Simulation summary

HSE06 on r²SCAN geometries gives an In atom (bonded to 5 O at 2.02 to 2.38 Å) in a-InGaZnO4 (low density, 5.24 g/cc) (melt-quench model no. 3, without defects) (remark: such values missed their lab check, which had only other elements; a learned potential made the glass) a QCC C_Q for In-115 of -392 MHz.
rev-vdW-DF2 gives an ordered monolayer of the silanetriol C11H26O3Si (O-H* + R-Si(OH)3 → O-Si(OH)2R* + H2O, R = undecyl) on hydroxylated α-quartz SiO2(0001) (9.7 geminal silanols/nm²) (Γ = 4.87 molecules nm⁻², 1/cell) (remark: the silanes aren't cross-linked; includes a rearrangement of the surface) a tail gauche bond count of 0 per cell, a mean number of surface anchoring bonds of 1 per molecule and a Si(molecule)–O(surface) bond length of 1.64 Å.